Computed values

We ran r2SCAN+U on a random alloy of Sr2V0.25Sn0.75O4 (I4/mmm) and found that its mixing energy is 3.4 meV/atom, its interaction parameter is 0.126 eV per shared site, its net spin moment is 0.00 μB/atom, its density is 5.58 g/cm³ and its volume above Vegard's law is 0.3 %.
We ran r²SCAN on the (01-12) surface of La2Ni7 (R-3m) (ending in Ni over 2 Ni and, on the other side, ending in LaNi2 over 2 Ni) and found that its mean surface energy is 1.62 J/m² and its mean tensile surface stress averaged over directions is 2.1 N/m.
We ran HSE on the Mg_Cu defect in sulvanite (VCu3S4) and found that its transition level above valence band (+1/0) is 0.74 eV, its transition level below conduction band (+1/0) is 1.30 eV, its transition level above valence band (0/-1) is 1.17 eV and its transition level below conduction band (0/-1) is 0.86 eV.
When a NiSrGe3(101) slab (I4mm) (a half layer of Sr termination above Ge and Ni) is calculated with r²SCAN, the work function is 2.71 eV.
When the (110) surface of Na2ZnB6O11 (C2/c) (ending in O over Na, O, B, BO and NaBO2) is calculated with r²SCAN, the surface energy is 0.65 J/m².
We ran r2SCAN with HSE06 band edges on N on S's site in Zn4Se3S (R3m) (in the growth that favours it most) and found that its formation energy with Fermi level in mid gap is 1.67 eV.
When the neutral Va_In defect in In2SeS2 (I4_1md) (In-rich conditions) is calculated with r2SCAN+rVV10, the defect formation energy is 3.80 eV.
We ran r²SCAN on the (100) surface of InAl3P4 (P-43m) (ending in Al (out of InAl) over 2 P, from the bulk band edges) and found that its electron affinity is 4.24 eV.